crystal; symmetry; functional; C44 [GPa]; C55 [GPa]; C66 [GPa]; C15 [GPa]; C25 [GPa]; C35 [GPa]
Cs2 Ir1 O4 Rb2; C2/m; r2SCAN; 12.6; 12.9; 13.0; 4.5; 2.6; 13.5